DFT results

formula  space group  theory  remark  calculated band gap [eV]
low-temperature Ni3Sn2  -  PBEsol  -  0.00
ZnSn2GeO4  Cm  GW (G0W0 from PBEsol)  -  1.82
perovskite thallium manganese fluoride  -  LDA  not the ground state  1.07
RuCuAl2  Cmmm, orthorhombic  SCAN  -  0.00